Computed values

Ni2In3 (P-3m1), Y substituting for In (6-fold site), 5.56% Y / TM / density of states within about 0.4 eV of the Fermi level: 0.362 states/eV per atom
CaMgGe (P4/nmm), (100) surface, 13.1 Å film / HSE06 / calculated smallest direct gap: 0.475 eV